formula	case	theory	remark	log₁₀ of uptake rate on oxidized Co over SiO2 (lower limit, 150 °C)	log₁₀ of uptake rate on oxidized Co over SiO2 (lower limit, 250 °C)	log₁₀ of uptake rate on oxidized Co over SiO2 (lower limit, 350 °C)	log10(r_ox-Co/r_SiO2) upper bound (150 °C)	log10(r_ox-Co/r_SiO2) upper bound (250 °C)	log10(r_ox-Co/r_SiO2) upper bound (350 °C)
wurtzite CoO(0001) with 5.7 bridging OH per nm², modelling native cobalt oxide, versus amorphous SiO2 with 4.1 OH per nm²	initial uptake of (1,3-cyclohexadiene)(p-cymene)ruthenium with no inhibitor, at 10 Pa precursor	transition-state theory on HSE06-D3(BJ)//r2SCAN+rVV10 (no better than guessing on published processes)	r2SCAN+rVV10 missed its lab check on sticking probabilities; first steps on ideal surfaces, not a film's selectivity; one patch of a glass that a learned potential made; the limits are for a further step that takes 1 s or no time; the slab has a lower form; this approach missed its lab check on selectivity; uptake on SiO2 may be too low; uptake on oxidised Co is rough	-9.2	-6.7	-5.1	-2.0	1.7	4.0